r2SCAN+rVV10 predicts that a vacuum-separated Hf₀.₅Zr₀.₅O₂ (011) slab containing 16 cation layers and constructed from the monoclinic structure (space group P21/c) (bare, with alternating planes of hafnium and zirconium) (remark: not checked against measurements) has a ⟨M–O⟩ bond length of 2-coordinated O at the lower-vacuum-level termination of 1.98 angstrom, an average net charge from Bader partitioning for oxygen bonded to 2 cations at the surface with the lower vacuum energy level of -1.21 e, a ⟨M–O⟩ bond length of 3-coordinated O at the lower-vacuum-level termination of 2.13 angstrom and an average net charge from Bader partitioning for oxygen bonded to 3 cations at the surface with the lower vacuum energy level of -1.33 e.